Relaxed structures from a DFT study of these cases:
- a 2-atom Fe cluster on Mo(110)
- a single Fe adatom on Mo(110)
- a 3-atom Fe cluster on Mo(110)
- a 4-atom Fe cluster on Mo(110)
- a 5-atom Fe cluster on Mo(110)
- a 6-atom Fe cluster on Mo(110)

They can include metastable forms and reference structures, such as a clean host or a free molecule. Learned potentials proposed many of the starting structures, and made any amorphous part.

A slab (Fe5Mo96, net moment 13.9 μB), relaxed in r2SCAN+rVV10 with the first 48 atoms held:
101
Lattice="10.8887 -7.6995 0 7.2591 10.266 0 0 0 25.2" pbc="T T F"
Mo 7.259 -5.133 2
Mo 9.981 -5.133 2
Mo 3.63 -2.566 2
Mo 6.352 -2.566 2
Mo 9.074 -2.566 2
Mo 11.796 -2.566 2
Mo 0 0 2
Mo 2.722 0 2
Mo 5.444 0 2
Mo 8.166 0 2
Mo 10.889 0 2
Mo 13.611 0 2
Mo 1.815 2.566 2
Mo 4.537 2.566 2
Mo 7.259 2.566 2
Mo 9.981 2.566 2
Mo 12.704 2.566 2
Mo 15.426 2.566 2
Mo 3.63 5.133 2
Mo 6.352 5.133 2
Mo 9.074 5.133 2
Mo 11.796 5.133 2
Mo 5.444 7.7 2
Mo 8.166 7.7 2
Mo 9.074 -6.416 4.223
Mo 5.444 -3.85 4.223
Mo 8.166 -3.85 4.223
Mo 10.889 -3.85 4.223
Mo 1.815 -1.283 4.223
Mo 4.537 -1.283 4.223
Mo 7.259 -1.283 4.223
Mo 9.981 -1.283 4.223
Mo 12.704 -1.283 4.223
Mo 0.907 1.283 4.223
Mo 3.63 1.283 4.223
Mo 6.352 1.283 4.223
Mo 9.074 1.283 4.223
Mo 11.796 1.283 4.223
Mo 14.518 1.283 4.223
Mo 2.722 3.85 4.223
Mo 5.444 3.85 4.223
Mo 8.166 3.85 4.223
Mo 10.889 3.85 4.223
Mo 13.611 3.85 4.223
Mo 4.537 6.416 4.223
Mo 7.259 6.416 4.223
Mo 9.981 6.416 4.223
Mo 6.352 8.983 4.223
Mo 9.989 -5.123 6.447
Mo 9.062 -2.573 6.445
Mo 11.783 -2.581 6.448
Mo 14.505 -2.58 6.444
Mo 0.011 0.015 6.442
Mo 5.448 0.001 6.449
Mo 10.878 -0.016 6.435
Mo 13.602 -0.02 6.426
Mo 12.716 2.586 6.418
Mo 15.441 2.587 6.438
Mo 5.445 7.696 6.446
Mo 7.267 -5.119 6.45
Mo 6.348 -2.566 6.453
Mo 2.726 -0.001 6.451
Mo 8.162 -0.002 6.458
Mo 1.82 2.564 6.456
Mo 4.541 2.564 6.454
Mo 7.267 2.568 6.458
Mo 9.979 2.571 6.451
Mo 6.346 5.132 6.463
Mo 9.071 5.134 6.462
Mo 11.8 5.136 6.464
Mo 8.162 7.703 6.461
Mo 10.885 7.696 6.452
Mo 9.078 -6.409 8.61
Mo 10.887 -3.851 8.577
Mo 8.159 -3.845 8.579
Mo 4.534 -1.279 8.583
Mo 7.252 -1.269 8.595
Mo 9.973 -1.283 8.615
Mo 12.685 -1.309 8.638
Mo 0.915 1.269 8.584
Mo 3.644 1.271 8.588
Mo 6.36 1.286 8.59
Mo 11.779 1.304 8.591
Mo 14.521 1.28 8.575
Mo 2.739 3.844 8.589
Mo 5.451 3.848 8.6
Mo 8.176 3.854 8.597
Mo 10.903 3.859 8.631
Mo 7.233 6.434 8.634
Mo 9.97 6.413 8.594
Mo 12.692 6.416 8.602
Mo 9.08 8.972 8.598
Mo 9.08 1.268 8.65
Mo 13.621 3.871 8.662
Mo 4.512 6.383 8.66
Mo 6.378 9.013 8.663
Fe 11.046 0.123 10.554
Fe 13.658 0.112 10.565
Fe 16.198 0.081 10.562
Fe 12.741 2.389 10.584
Fe 15.319 2.408 10.569

A slab (Fe5Mo96, net moment 13.5 μB), relaxed in r2SCAN+rVV10 with the first 48 atoms held:
101
Lattice="10.8887 -7.6995 0 7.2591 10.266 0 0 0 25.2" pbc="T T F"
Mo 7.259 -5.133 2
Mo 9.981 -5.133 2
Mo 3.63 -2.566 2
Mo 6.352 -2.566 2
Mo 9.074 -2.566 2
Mo 11.796 -2.566 2
Mo 0 0 2
Mo 2.722 0 2
Mo 5.444 0 2
Mo 8.166 0 2
Mo 10.889 0 2
Mo 13.611 0 2
Mo 1.815 2.566 2
Mo 4.537 2.566 2
Mo 7.259 2.566 2
Mo 9.981 2.566 2
Mo 12.704 2.566 2
Mo 15.426 2.566 2
Mo 3.63 5.133 2
Mo 6.352 5.133 2
Mo 9.074 5.133 2
Mo 11.796 5.133 2
Mo 5.444 7.7 2
Mo 8.166 7.7 2
Mo 9.074 -6.416 4.223
Mo 5.444 -3.85 4.223
Mo 8.166 -3.85 4.223
Mo 10.889 -3.85 4.223
Mo 1.815 -1.283 4.223
Mo 4.537 -1.283 4.223
Mo 7.259 -1.283 4.223
Mo 9.981 -1.283 4.223
Mo 12.704 -1.283 4.223
Mo 0.907 1.283 4.223
Mo 3.63 1.283 4.223
Mo 6.352 1.283 4.223
Mo 9.074 1.283 4.223
Mo 11.796 1.283 4.223
Mo 14.518 1.283 4.223
Mo 2.722 3.85 4.223
Mo 5.444 3.85 4.223
Mo 8.166 3.85 4.223
Mo 10.889 3.85 4.223
Mo 13.611 3.85 4.223
Mo 4.537 6.416 4.223
Mo 7.259 6.416 4.223
Mo 9.981 6.416 4.223
Mo 6.352 8.983 4.223
Mo 9.973 -5.145 6.438
Mo 9.061 -2.576 6.442
Mo 11.783 -2.585 6.43
Mo 10.883 0.004 6.449
Mo 13.624 0.018 6.431
Mo 1.81 2.552 6.442
Mo 12.708 2.581 6.442
Mo 15.434 2.578 6.438
Mo 3.635 5.129 6.449
Mo 5.457 7.709 6.442
Mo 7.253 -5.129 6.456
Mo 3.63 -2.567 6.45
Mo 6.347 -2.563 6.454
Mo 0.006 -0.004 6.456
Mo 2.727 -0.003 6.454
Mo 5.448 0.005 6.456
Mo 8.17 -0.004 6.465
Mo 4.532 2.569 6.465
Mo 7.259 2.567 6.47
Mo 9.986 2.564 6.465
Mo 6.348 5.137 6.465
Mo 9.07 5.128 6.456
Mo 11.792 5.136 6.454
Mo 8.171 7.696 6.454
Mo 9.074 -6.416 8.562
Mo 10.868 -3.879 8.577
Mo 5.431 -3.84 8.587
Mo 8.162 -3.839 8.588
Mo 1.829 -1.293 8.587
Mo 4.538 -1.281 8.588
Mo 7.26 -1.273 8.602
Mo 12.703 -1.283 8.554
Mo 0.919 1.283 8.588
Mo 3.639 1.288 8.602
Mo 6.359 1.294 8.596
Mo 9.106 1.261 8.648
Mo 14.539 1.313 8.577
Mo 8.159 3.839 8.596
Mo 10.879 3.845 8.602
Mo 5.412 3.872 8.648
Mo 13.599 3.85 8.588
Mo 7.258 6.406 8.602
Mo 9.98 6.414 8.588
Mo 6.356 8.972 8.588
Mo 9.961 -1.306 8.667
Mo 11.811 1.31 8.667
Mo 2.707 3.823 8.667
Mo 4.557 6.439 8.667
Fe 11.863 -2.472 10.525
Fe 13.544 -0.095 10.525
Fe 14.336 -2.437 10.668
Fe 11.071 -0.129 10.667
Fe 12.703 -1.282 12.316

A slab (Fe5Mo96, net moment 12.5 μB), relaxed in RPBE with the first 48 atoms held:
101
Lattice="10.9981 -7.7769 0 7.3321 10.3691 0 0 0 25.4533" pbc="T T F"
Mo 7.332 -5.185 2.02
Mo 10.081 -5.185 2.02
Mo 3.667 -2.592 2.02
Mo 6.416 -2.592 2.02
Mo 9.165 -2.592 2.02
Mo 11.915 -2.592 2.02
Mo 0 0 2.02
Mo 2.749 0 2.02
Mo 5.499 0 2.02
Mo 8.248 0 2.02
Mo 10.998 0 2.02
Mo 13.748 0 2.02
Mo 1.833 2.592 2.02
Mo 4.583 2.592 2.02
Mo 7.332 2.592 2.02
Mo 10.081 2.592 2.02
Mo 12.832 2.592 2.02
Mo 15.581 2.592 2.02
Mo 3.667 5.185 2.02
Mo 6.416 5.185 2.02
Mo 9.165 5.185 2.02
Mo 11.915 5.185 2.02
Mo 5.499 7.777 2.02
Mo 8.248 7.777 2.02
Mo 9.165 -6.481 4.265
Mo 5.499 -3.889 4.265
Mo 8.248 -3.889 4.265
Mo 10.998 -3.889 4.265
Mo 1.833 -1.296 4.265
Mo 4.583 -1.296 4.265
Mo 7.332 -1.296 4.265
Mo 10.081 -1.296 4.265
Mo 12.832 -1.296 4.265
Mo 0.916 1.296 4.265
Mo 3.667 1.296 4.265
Mo 6.416 1.296 4.265
Mo 9.165 1.296 4.265
Mo 11.915 1.296 4.265
Mo 14.664 1.296 4.265
Mo 2.749 3.889 4.265
Mo 5.499 3.889 4.265
Mo 8.248 3.889 4.265
Mo 10.998 3.889 4.265
Mo 13.748 3.889 4.265
Mo 4.583 6.48 4.265
Mo 7.332 6.48 4.265
Mo 10.081 6.48 4.265
Mo 6.416 9.073 4.265
Mo 7.342 -5.17 6.515
Mo 10.09 -5.173 6.513
Mo 6.411 -2.592 6.518
Mo 9.152 -2.6 6.509
Mo 11.899 -2.608 6.513
Mo 14.648 -2.605 6.507
Mo 0.011 0.015 6.506
Mo 2.753 -0.001 6.517
Mo 5.503 0.001 6.514
Mo 8.245 -0.003 6.524
Mo 10.987 -0.019 6.498
Mo 13.736 -0.022 6.489
Mo 1.838 2.59 6.521
Mo 4.587 2.59 6.519
Mo 7.342 2.594 6.524
Mo 10.083 2.596 6.519
Mo 12.848 2.612 6.48
Mo 15.598 2.614 6.501
Mo 6.408 5.185 6.53
Mo 9.162 5.185 6.531
Mo 11.92 5.186 6.531
Mo 5.498 7.774 6.516
Mo 8.241 7.781 6.527
Mo 10.994 7.773 6.518
Mo 9.166 -6.477 8.695
Mo 8.241 -3.886 8.653
Mo 10.996 -3.889 8.651
Mo 4.579 -1.293 8.661
Mo 7.327 -1.283 8.672
Mo 10.075 -1.295 8.7
Mo 12.81 -1.321 8.729
Mo 15.554 -1.328 8.748
Mo 0.922 1.282 8.658
Mo 3.68 1.285 8.666
Mo 6.427 1.298 8.668
Mo 9.174 1.277 8.729
Mo 11.903 1.32 8.677
Mo 14.667 1.293 8.659
Mo 2.764 3.884 8.662
Mo 5.504 3.889 8.677
Mo 8.259 3.889 8.674
Mo 11.017 3.897 8.716
Mo 13.757 3.91 8.746
Mo 7.305 6.5 8.717
Mo 10.071 6.479 8.673
Mo 12.822 6.479 8.679
Mo 9.166 9.063 8.675
Mo 6.44 9.103 8.75
Fe 11.17 0.111 10.621
Fe 13.79 0.108 10.638
Fe 16.344 0.101 10.63
Fe 15.468 2.437 10.649
Fe 12.895 2.386 10.666

A slab (Fe5Mo96, net moment 12.2 μB), relaxed in RPBE with the first 48 atoms held:
101
Lattice="10.9981 -7.7769 0 7.3321 10.3691 0 0 0 25.4533" pbc="T T F"
Mo 7.332 -5.185 2.02
Mo 10.081 -5.185 2.02
Mo 3.667 -2.592 2.02
Mo 6.416 -2.592 2.02
Mo 9.165 -2.592 2.02
Mo 11.915 -2.592 2.02
Mo 0 0 2.02
Mo 2.749 0 2.02
Mo 5.499 0 2.02
Mo 8.248 0 2.02
Mo 10.998 0 2.02
Mo 13.748 0 2.02
Mo 1.833 2.592 2.02
Mo 4.583 2.592 2.02
Mo 7.332 2.592 2.02
Mo 10.081 2.592 2.02
Mo 12.832 2.592 2.02
Mo 15.581 2.592 2.02
Mo 3.667 5.185 2.02
Mo 6.416 5.185 2.02
Mo 9.165 5.185 2.02
Mo 11.915 5.185 2.02
Mo 5.499 7.777 2.02
Mo 8.248 7.777 2.02
Mo 9.165 -6.481 4.265
Mo 5.499 -3.889 4.265
Mo 8.248 -3.889 4.265
Mo 10.998 -3.889 4.265
Mo 1.833 -1.296 4.265
Mo 4.583 -1.296 4.265
Mo 7.332 -1.296 4.265
Mo 10.081 -1.296 4.265
Mo 12.832 -1.296 4.265
Mo 0.916 1.296 4.265
Mo 3.667 1.296 4.265
Mo 6.416 1.296 4.265
Mo 9.165 1.296 4.265
Mo 11.915 1.296 4.265
Mo 14.664 1.296 4.265
Mo 2.749 3.889 4.265
Mo 5.499 3.889 4.265
Mo 8.248 3.889 4.265
Mo 10.998 3.889 4.265
Mo 13.748 3.889 4.265
Mo 4.583 6.48 4.265
Mo 7.332 6.48 4.265
Mo 10.081 6.48 4.265
Mo 6.416 9.073 4.265
Mo 7.326 -5.18 6.519
Mo 10.072 -5.198 6.504
Mo 3.666 -2.592 6.514
Mo 6.412 -2.589 6.518
Mo 9.154 -2.604 6.505
Mo 11.9 -2.613 6.494
Mo 0.006 -0.004 6.519
Mo 2.754 -0.002 6.518
Mo 5.504 0.006 6.521
Mo 8.255 -0.005 6.531
Mo 10.994 0.003 6.516
Mo 13.763 0.021 6.494
Mo 1.826 2.578 6.505
Mo 4.576 2.596 6.531
Mo 7.332 2.592 6.534
Mo 10.088 2.588 6.531
Mo 12.838 2.607 6.505
Mo 15.59 2.605 6.504
Mo 3.671 5.181 6.516
Mo 6.41 5.189 6.531
Mo 9.161 5.178 6.52
Mo 11.911 5.187 6.518
Mo 5.51 7.789 6.505
Mo 8.252 7.774 6.518
Mo 9.165 -6.481 8.636
Mo 12.831 -1.296 8.641
Mo 5.485 -3.879 8.663
Mo 8.243 -3.877 8.662
Mo 10.978 -3.916 8.665
Mo 1.847 -1.306 8.663
Mo 4.584 -1.294 8.661
Mo 7.336 -1.288 8.677
Mo 0.929 1.295 8.662
Mo 3.672 1.302 8.677
Mo 6.424 1.308 8.671
Mo 9.202 1.27 8.73
Mo 14.684 1.324 8.665
Mo 5.462 3.914 8.73
Mo 8.241 3.877 8.671
Mo 10.992 3.882 8.677
Mo 13.735 3.889 8.662
Mo 7.328 6.473 8.677
Mo 10.08 6.479 8.661
Mo 6.421 9.061 8.662
Mo 10.062 -1.321 8.752
Mo 11.932 1.323 8.752
Mo 2.732 3.861 8.752
Mo 4.603 6.506 8.752
Fe 11.989 -2.488 10.605
Fe 13.674 -0.105 10.605
Fe 14.484 -2.465 10.724
Fe 11.178 -0.127 10.724
Fe 12.831 -1.296 12.402

A slab (Fe6Mo96, net moment 16.9 μB), relaxed in r2SCAN+rVV10 with the first 48 atoms held:
102
Lattice="10.8887 -7.6995 0 7.2591 10.266 0 0 0 25.2" pbc="T T F"
Mo 7.259 -5.133 2
Mo 9.981 -5.133 2
Mo 3.63 -2.566 2
Mo 6.352 -2.566 2
Mo 9.074 -2.566 2
Mo 11.796 -2.566 2
Mo 0 0 2
Mo 2.722 0 2
Mo 5.444 0 2
Mo 8.166 0 2
Mo 10.889 0 2
Mo 13.611 0 2
Mo 1.815 2.566 2
Mo 4.537 2.566 2
Mo 7.259 2.566 2
Mo 9.981 2.566 2
Mo 12.704 2.566 2
Mo 15.426 2.566 2
Mo 3.63 5.133 2
Mo 6.352 5.133 2
Mo 9.074 5.133 2
Mo 11.796 5.133 2
Mo 5.444 7.7 2
Mo 8.166 7.7 2
Mo 9.074 -6.416 4.223
Mo 5.444 -3.85 4.223
Mo 8.166 -3.85 4.223
Mo 10.889 -3.85 4.223
Mo 1.815 -1.283 4.223
Mo 4.537 -1.283 4.223
Mo 7.259 -1.283 4.223
Mo 9.981 -1.283 4.223
Mo 12.704 -1.283 4.223
Mo 0.907 1.283 4.223
Mo 3.63 1.283 4.223
Mo 6.352 1.283 4.223
Mo 9.074 1.283 4.223
Mo 11.796 1.283 4.223
Mo 14.518 1.283 4.223
Mo 2.722 3.85 4.223
Mo 5.444 3.85 4.223
Mo 8.166 3.85 4.223
Mo 10.889 3.85 4.223
Mo 13.611 3.85 4.223
Mo 4.537 6.416 4.223
Mo 7.259 6.416 4.223
Mo 9.981 6.416 4.223
Mo 6.352 8.983 4.223
Mo 12.702 -5.133 6.449
Mo 6.353 -2.567 6.449
Mo 2.706 -0.015 6.422
Mo 5.461 0.015 6.422
Mo 8.175 0.017 6.446
Mo 4.552 2.587 6.439
Mo 3.641 5.146 6.441
Mo 6.356 5.144 6.449
Mo 9.069 5.122 6.448
Mo 11.785 5.12 6.44
Mo 10.874 7.679 6.439
Mo 7.25 10.249 6.446
Mo 7.255 -5.128 6.46
Mo 9.978 -5.135 6.466
Mo 9.077 -2.564 6.466
Mo 11.8 -2.571 6.46
Mo 10.892 -0.005 6.453
Mo 13.61 0.002 6.45
Mo 16.33 0.004 6.455
Mo 7.269 2.583 6.452
Mo 9.985 2.562 6.455
Mo 12.705 2.565 6.45
Mo 15.422 2.571 6.453
Mo 8.157 7.683 6.452
Mo 9.063 -6.401 8.603
Mo 10.897 -3.871 8.642
Mo 8.158 -3.829 8.642
Mo 4.531 -1.275 8.588
Mo 9.993 -1.299 8.603
Mo 12.693 -1.284 8.595
Mo 15.41 -1.282 8.581
Mo 3.636 1.276 8.588
Mo 9.082 1.271 8.59
Mo 11.808 1.278 8.586
Mo 14.506 1.288 8.587
Mo 17.233 1.296 8.59
Mo 5.443 3.85 8.624
Mo 10.904 3.849 8.581
Mo 8.174 3.852 8.58
Mo 13.622 3.851 8.595
Mo 7.252 6.414 8.58
Mo 9.983 6.416 8.625
Mo 11.772 -6.447 8.659
Mo 7.283 -1.253 8.658
Mo 6.377 1.312 8.652
Mo 2.748 3.88 8.658
Mo 12.678 6.386 8.657
Mo 9.048 8.954 8.652
Fe 6.267 -2.499 10.539
Fe 1.905 2.495 10.539
Fe 3.759 -2.349 10.597
Fe 5.384 -0.126 10.586
Fe 2.789 0.121 10.585
Fe 4.413 2.349 10.596

A slab (Fe6Mo96, net moment 16.3 μB), relaxed in r2SCAN+rVV10 with the first 48 atoms held:
102
Lattice="10.8887 -7.6995 0 7.2591 10.266 0 0 0 25.2" pbc="T T F"
Mo 7.259 -5.133 2
Mo 9.981 -5.133 2
Mo 3.63 -2.566 2
Mo 6.352 -2.566 2
Mo 9.074 -2.566 2
Mo 11.796 -2.566 2
Mo 0 0 2
Mo 2.722 0 2
Mo 5.444 0 2
Mo 8.166 0 2
Mo 10.889 0 2
Mo 13.611 0 2
Mo 1.815 2.566 2
Mo 4.537 2.566 2
Mo 7.259 2.566 2
Mo 9.981 2.566 2
Mo 12.704 2.566 2
Mo 15.426 2.566 2
Mo 3.63 5.133 2
Mo 6.352 5.133 2
Mo 9.074 5.133 2
Mo 11.796 5.133 2
Mo 5.444 7.7 2
Mo 8.166 7.7 2
Mo 9.074 -6.416 4.223
Mo 5.444 -3.85 4.223
Mo 8.166 -3.85 4.223
Mo 10.889 -3.85 4.223
Mo 1.815 -1.283 4.223
Mo 4.537 -1.283 4.223
Mo 7.259 -1.283 4.223
Mo 9.981 -1.283 4.223
Mo 12.704 -1.283 4.223
Mo 0.907 1.283 4.223
Mo 3.63 1.283 4.223
Mo 6.352 1.283 4.223
Mo 9.074 1.283 4.223
Mo 11.796 1.283 4.223
Mo 14.518 1.283 4.223
Mo 2.722 3.85 4.223
Mo 5.444 3.85 4.223
Mo 8.166 3.85 4.223
Mo 10.889 3.85 4.223
Mo 13.611 3.85 4.223
Mo 4.537 6.416 4.223
Mo 7.259 6.416 4.223
Mo 9.981 6.416 4.223
Mo 6.352 8.983 4.223
Mo 7.274 -5.12 6.423
Mo 9.992 -5.12 6.444
Mo 6.36 -2.552 6.439
Mo 9.084 -2.55 6.442
Mo 8.168 0.013 6.445
Mo 10.882 -0.009 6.441
Mo 13.605 -0.014 6.446
Mo 12.692 2.547 6.436
Mo 15.433 2.564 6.449
Mo 11.779 5.118 6.419
Mo 10.887 -7.694 6.467
Mo 11.801 -2.57 6.457
Mo 2.725 -0.009 6.462
Mo 5.444 0.003 6.462
Mo 16.327 0.006 6.467
Mo 1.82 2.562 6.455
Mo 4.538 2.562 6.452
Mo 7.256 2.571 6.455
Mo 9.97 2.558 6.452
Mo 3.633 5.13 6.454
Mo 6.352 5.138 6.455
Mo 9.071 5.13 6.467
Mo 8.164 7.702 6.465
Mo 10.882 7.698 6.454
Mo 13.61 3.85 8.547
Mo 10.901 -3.861 8.589
Mo 8.202 -3.806 8.614
Mo 7.253 -1.28 8.626
Mo 9.982 -1.279 8.57
Mo 12.719 -1.281 8.588
Mo 0.908 1.276 8.603
Mo 3.632 1.273 8.592
Mo 6.336 1.284 8.598
Mo 9.064 1.285 8.583
Mo 11.781 1.266 8.591
Mo 17.207 1.31 8.647
Mo 2.739 3.843 8.589
Mo 5.439 3.85 8.586
Mo 8.165 3.86 8.605
Mo 4.547 6.424 8.603
Mo 7.257 6.425 8.595
Mo 9.987 6.393 8.64
Mo 12.678 6.421 8.592
Mo 9.075 8.968 8.596
Mo 9.096 -6.387 8.667
Mo 4.557 -1.292 8.659
Mo 14.502 1.262 8.674
Mo 10.868 3.833 8.662
Fe 12.784 2.708 10.55
Fe 14.481 5.083 10.507
Fe 6.298 -2.809 10.577
Fe 15.238 2.719 10.671
Fe 12.051 5.158 10.691
Fe 13.565 4.012 12.316

A slab (Fe6Mo96, net moment 14.8 μB), relaxed in RPBE with the first 48 atoms held:
102
Lattice="10.9981 -7.7769 0 7.3321 10.3691 0 0 0 25.4533" pbc="T T F"
Mo 7.332 -5.185 2.02
Mo 10.081 -5.185 2.02
Mo 3.667 -2.592 2.02
Mo 6.416 -2.592 2.02
Mo 9.165 -2.592 2.02
Mo 11.915 -2.592 2.02
Mo 0 0 2.02
Mo 2.749 0 2.02
Mo 5.499 0 2.02
Mo 8.248 0 2.02
Mo 10.998 0 2.02
Mo 13.748 0 2.02
Mo 1.833 2.592 2.02
Mo 4.583 2.592 2.02
Mo 7.332 2.592 2.02
Mo 10.081 2.592 2.02
Mo 12.832 2.592 2.02
Mo 15.581 2.592 2.02
Mo 3.667 5.185 2.02
Mo 6.416 5.185 2.02
Mo 9.165 5.185 2.02
Mo 11.915 5.185 2.02
Mo 5.499 7.777 2.02
Mo 8.248 7.777 2.02
Mo 9.165 -6.481 4.265
Mo 5.499 -3.889 4.265
Mo 8.248 -3.889 4.265
Mo 10.998 -3.889 4.265
Mo 1.833 -1.296 4.265
Mo 4.583 -1.296 4.265
Mo 7.332 -1.296 4.265
Mo 10.081 -1.296 4.265
Mo 12.832 -1.296 4.265
Mo 0.916 1.296 4.265
Mo 3.667 1.296 4.265
Mo 6.416 1.296 4.265
Mo 9.165 1.296 4.265
Mo 11.915 1.296 4.265
Mo 14.664 1.296 4.265
Mo 2.749 3.889 4.265
Mo 5.499 3.889 4.265
Mo 8.248 3.889 4.265
Mo 10.998 3.889 4.265
Mo 13.748 3.889 4.265
Mo 4.583 6.48 4.265
Mo 7.332 6.48 4.265
Mo 10.081 6.48 4.265
Mo 6.416 9.073 4.265
Mo 7.327 -5.177 6.528
Mo 10.081 -5.187 6.536
Mo 6.417 -2.59 6.522
Mo 9.166 -2.59 6.536
Mo 11.919 -2.6 6.528
Mo 2.731 -0.019 6.485
Mo 5.518 0.019 6.485
Mo 8.256 0.017 6.512
Mo 11.001 -0.006 6.519
Mo 13.746 0.002 6.515
Mo 16.494 0.005 6.52
Mo 1.831 2.59 6.522
Mo 4.598 2.615 6.498
Mo 7.342 2.61 6.513
Mo 10.085 2.587 6.52
Mo 12.833 2.59 6.515
Mo 15.577 2.598 6.519
Mo 3.676 5.199 6.505
Mo 6.421 5.198 6.511
Mo 9.159 5.171 6.511
Mo 11.905 5.17 6.505
Mo 8.239 7.759 6.513
Mo 10.983 7.754 6.498
Mo 7.325 10.352 6.512
Mo 9.159 -6.467 8.68
Mo 8.236 -3.867 8.724
Mo 11.01 -3.91 8.724
Mo 4.573 -1.29 8.665
Mo 10.087 -1.31 8.68
Mo 12.823 -1.303 8.672
Mo 15.565 -1.295 8.656
Mo 3.675 1.29 8.666
Mo 6.438 1.329 8.735
Mo 9.17 1.285 8.665
Mo 11.925 1.29 8.663
Mo 14.654 1.302 8.663
Mo 17.409 1.308 8.665
Mo 5.498 3.897 8.697
Mo 8.253 3.888 8.652
Mo 11.014 3.888 8.656
Mo 13.756 3.895 8.672
Mo 7.328 6.481 8.652
Mo 10.082 6.472 8.697
Mo 9.142 9.04 8.735
Mo 7.348 -1.259 8.759
Mo 0.901 1.26 8.759
Mo 2.774 3.915 8.754
Mo 12.806 6.454 8.754
Fe 6.258 -2.476 10.628
Fe 5.375 -0.074 10.641
Fe 2.873 0.074 10.641
Fe 1.99 2.477 10.628
Fe 3.756 -2.408 10.651
Fe 4.492 2.408 10.651

A slab (Fe6Mo96, net moment 14.8 μB), relaxed in RPBE with the first 48 atoms held:
102
Lattice="10.9981 -7.7769 0 7.3321 10.3691 0 0 0 25.4533" pbc="T T F"
Mo 7.332 -5.185 2.02
Mo 10.081 -5.185 2.02
Mo 3.667 -2.592 2.02
Mo 6.416 -2.592 2.02
Mo 9.165 -2.592 2.02
Mo 11.915 -2.592 2.02
Mo 0 0 2.02
Mo 2.749 0 2.02
Mo 5.499 0 2.02
Mo 8.248 0 2.02
Mo 10.998 0 2.02
Mo 13.748 0 2.02
Mo 1.833 2.592 2.02
Mo 4.583 2.592 2.02
Mo 7.332 2.592 2.02
Mo 10.081 2.592 2.02
Mo 12.832 2.592 2.02
Mo 15.581 2.592 2.02
Mo 3.667 5.185 2.02
Mo 6.416 5.185 2.02
Mo 9.165 5.185 2.02
Mo 11.915 5.185 2.02
Mo 5.499 7.777 2.02
Mo 8.248 7.777 2.02
Mo 9.165 -6.481 4.265
Mo 5.499 -3.889 4.265
Mo 8.248 -3.889 4.265
Mo 10.998 -3.889 4.265
Mo 1.833 -1.296 4.265
Mo 4.583 -1.296 4.265
Mo 7.332 -1.296 4.265
Mo 10.081 -1.296 4.265
Mo 12.832 -1.296 4.265
Mo 0.916 1.296 4.265
Mo 3.667 1.296 4.265
Mo 6.416 1.296 4.265
Mo 9.165 1.296 4.265
Mo 11.915 1.296 4.265
Mo 14.664 1.296 4.265
Mo 2.749 3.889 4.265
Mo 5.499 3.889 4.265
Mo 8.248 3.889 4.265
Mo 10.998 3.889 4.265
Mo 13.748 3.889 4.265
Mo 4.583 6.48 4.265
Mo 7.332 6.48 4.265
Mo 10.081 6.48 4.265
Mo 6.416 9.073 4.265
Mo 10.995 -7.771 6.531
Mo 7.347 -5.168 6.489
Mo 10.089 -5.17 6.506
Mo 6.427 -2.577 6.503
Mo 9.174 -2.574 6.508
Mo 11.92 -2.596 6.52
Mo 2.752 -0.01 6.525
Mo 5.5 0.002 6.525
Mo 8.25 0.015 6.509
Mo 10.991 -0.009 6.508
Mo 13.741 -0.014 6.508
Mo 16.491 0.007 6.531
Mo 1.837 2.588 6.519
Mo 4.583 2.588 6.515
Mo 7.33 2.596 6.518
Mo 10.07 2.582 6.516
Mo 12.817 2.571 6.499
Mo 15.585 2.592 6.518
Mo 3.669 5.182 6.517
Mo 6.418 5.19 6.519
Mo 9.166 5.179 6.532
Mo 11.899 5.165 6.48
Mo 8.247 7.779 6.531
Mo 10.994 7.773 6.52
Mo 10.082 -1.29 8.644
Mo 13.747 3.886 8.639
Mo 11.011 -3.898 8.663
Mo 8.285 -3.842 8.705
Mo 4.606 -1.305 8.732
Mo 7.324 -1.293 8.71
Mo 12.848 -1.295 8.662
Mo 0.914 1.291 8.676
Mo 3.669 1.284 8.665
Mo 6.401 1.296 8.674
Mo 9.156 1.3 8.657
Mo 11.901 1.28 8.678
Mo 17.374 1.326 8.73
Mo 2.766 3.881 8.665
Mo 5.494 3.889 8.659
Mo 8.249 3.897 8.68
Mo 10.978 3.87 8.747
Mo 4.592 6.488 8.677
Mo 7.331 6.49 8.669
Mo 10.092 6.452 8.722
Mo 12.804 6.483 8.675
Mo 9.169 9.059 8.67
Mo 9.187 -6.449 8.753
Mo 14.647 1.266 8.754
Fe 6.373 -2.845 10.639
Fe 12.911 2.732 10.63
Fe 14.624 5.132 10.587
Fe 15.377 2.737 10.723
Fe 12.188 5.205 10.77
Fe 13.724 4.029 12.4
